First-principles data

## AuMg3 (P-3c1)
r2SCAN results
lowest plasmon energy: 9.98 eV

## 1L bismuth oxyiodide contacted by molybdenum disilicide (110)
r2SCAN+rVV10 with HSE06 band edges results
remark: this method failed a lab check: a barrier's change between two contacts, against spectra
Schottky barrier height for electrons: -0.687 eV

## Co10CrTi4Ge5 (R-3m)
r2SCAN with spin–orbit coupling results
MCA constant: 0.011 MJ/m³
magnetocrystalline anisotropy energy: 0.0015 meV per magnetic atom

## NbAu3Te4 (P-43m), Ba_{Au}
HSE06 results
remark: further charges may be stable
acceptor ionization energy (−/0): 1.16 eV
(−/0) CTL below the CBM: 0.41 eV

## VInO4-V, vanadium antisite on the In site
r2SCAN with HSE06 band edges results
remark: further charges may be stable
(+/2+) CTL below the CBM: 0.82 eV
donor ionization energy (0/+): 0.49 eV

## ZnCs3H5 (I4/mcm), Mn_{Zn}, in equilibrium with the host's decomposition products
r2SCAN with HSE06 band edges results
formation energy for E_F in the middle of the band gap: 0.34 eV

## ordered Cd0.5Zn0.5Te (Cm), Mn_{Zn}, Wyckoff 2a (0.49, 0, 0.49), at the chemical potential limit that most favors the defect
r2SCAN+rVV10 with HSE06 band edges results
E_f(q = +1, E_F = E_VBM): 0.28 eV
E_f(q = 0, E_F = E_VBM): 0.00 eV

## SbAsTe3 (C2/m), hole-type charge carriers
HSE06 with spin–orbit coupling results
max. power factor/τ (T = 600 K): 37 ×10¹⁰ W/(m K² s)
max. power factor/τ (T = 900 K): 59 ×10¹⁰ W/(m K² s)

## CeAg2RbCl8 (P-1)
r2SCAN+rVV10 shifted to the HSE06 gap results
long-wavelength refractive index: 3.74

## Al2Ir2CoHf2Mg (P-4m2)
r2SCAN with spin–orbit coupling results
Co orbital moment for magnetization along the a axis: 0.048 μ_B

## Pt8Ru2Ni (C2/m)
r2SCAN results
Ru quadrupolar coupling constant C_Q (absolute value): 4.35 MHz
frequency of the uppermost Ru NQR line: 1.20 MHz

## PdRhBa4 (C2/c)
r2SCAN+rVV10 results
Drude plasma frequency: 1.82 eV
v_F,rms: 3.29 ×10⁵ m/s
ρ_0 × λ: 51.9 ×10⁻¹⁶ Ω m²
plasma frequency along the direction where it is lowest: 1.68 eV
maximum plasma frequency: 1.99 eV
ρλ product along the best axis: 44.0 ×10⁻¹⁶ Ω m²

## tetragonal tantalum arsenide (001) on orthorhombic AlInN2(010) [wurtzite (10-10)]
r2SCAN+rVV10 results
remark: this method failed a lab check: work of separation
interface separation energy: 1.37 J/m²

## AuSrBa (C2/m)
r2SCAN+rVV10 results
net magnetization: 0.00 Bohr magnetons per atom

## La4AgAuN (Cmcm), 197Au Mössbauer spectrum
r2SCAN results
Au quadrupole splitting: 3.79 mm/s
EFG V_zz (Au): 35.7 ×10²¹ V/m²
EFG asymmetry parameter η at the Au site: 0.04

## IrAsSe (Pca21)
r2SCAN results
EFG V_zz (Ir): -6.01 ×10²¹ V/m²
EFG asymmetry parameter η at the Ir site: 0.22
Ir quadrupolar coupling constant C_Q (absolute value): 119 MHz
frequency of the uppermost Ir NQR line: 59.8 MHz

## Cu2IrMg3Y3 (P-62m)
r2SCAN results
EFG V_zz (Ir): 4.59 ×10²¹ V/m²
EFG asymmetry parameter η at the Ir site: 0.00
Ir quadrupolar coupling constant C_Q (absolute value): 90.5 MHz
frequency of the uppermost Ir NQR line: 45.2 MHz

## Ba3SrMo4O16 (P1), electrons
HSE06 with spin–orbit coupling results
max. power factor/τ (T = 600 K): 9.3 ×10¹⁰ W/(m K² s)
max. power factor/τ (T = 900 K): 11 ×10¹⁰ W/(m K² s)

## bulk Janus 2H-MoSeS
HSE06 with spin–orbit coupling results
n_i at 600 K: 2.4e+14 cm⁻³

## PbGa2O4 (Ama2)
r2SCAN results
1D u_rms(Pb) at 298 K: 0.102 angstrom
1D u_rms(Ga) at 298 K: 0.084 angstrom
1D u_rms(O) at 298 K: 0.112 angstrom

## Cu4EuP3 (P4/mmm)
r2SCAN+U results
Weiss constant θ: 37 K

## Ir3Mg2Si (Cmmm)
r2SCAN results
EFG asymmetry parameter η at the Si site: 0.26

## PuBr2Cl3 (Cm)
r2SCAN+rVV10 results
m_e* (DOS): 14 m0
effective density of states at the conduction band edge at 300 K: 1.3e+21 cm⁻³
splitting between the lowest CB and the next like-spin CB: 0.02 eV
hole effective mass: 16 m0
density of states effective mass of holes: 15 m0
N_v at 300 K: 1.5e+21 cm⁻³

## AgTlTe (Pnma), H_{i}
HSE06 results
(−/+) CTL above the VBM: 0.78 eV
(−/+) CTL below the CBM: 0.31 eV